First-principles data

Mn2AlO6 (space group P-31m) was studied in r2SCAN+U, where its mean atoms-in-molecules (AIM) basin volume for Mn equals 6.4 Å^3, its mean atoms-in-molecules (AIM) basin volume for Al equals 3.3 Å^3 and its mean atoms-in-molecules (AIM) basin volume for O equals 10.9 Å^3.
Within r2SCAN+rVV10 shifted to the HSE06 gap, PbHgBr4 (space group C2/m) is found to have a refractive index at 589 nm nearly normal to the bc plane of 2.27, a n_b(589 nm) of 2.32 and a principal index of refraction at λ = 589 nm with vibration direction 6° from c of 2.36.
Within r2SCAN shifted to the HSE06 gap, AlSiP (space group R3m) is found to have a static refractive index n(0) of 2.97, a clamped-ion dielectric permittivity ε(∞) of 8.82, a real part of the complex refractive index at 589 nm of 3.27, a double refraction at long wavelengths of 0.064, an optical birefringence at 589 nm of 0.068 and a direct absorption onset at α = 1 μm⁻¹ of 2.63 eV.
Within DFT-r2SCAN, Zr2CoPt9 (space group P4/mmm) is found to have a formation energy from the elements of -0.78 eV per atom.